Formula, Symmetry, System, Method, Calculated direct band gap [eV]
ordered SrHf0.5Zr0.5O3, #83, same cell size and shape as Sr2HfTiO6, r²SCANh, 5.102